Formula & Symmetry & Case & Method & Result \\
\hline
Zn$_2$BiBr & #156 & - & LAK & DOS within ~0.2 eV of E$_F$ 0.165 states/eV per atom; mean Fermi velocity ⟨v$_F$⟩ 4.109 10⁵ m/s \\
HfWS$_3$Se & #156 & at the lattice parameters of HfZrS$_3$Se & DFT (LDA) & DOS within ~0.2 eV of E$_F$ 0.307 states/eV per atom \\